First-principles data

[RPBE] S solute atom in the Σ9 (221)/[1-10] symmetric tilt GB of face-centred cubic Ir, one solute atom per 0.89 nm² (remark: the same calculation in r2SCAN missed its lab check): segregation energy from a substitutional site in bulk Ir (negative if bound) (most stable site) = -1.37 eV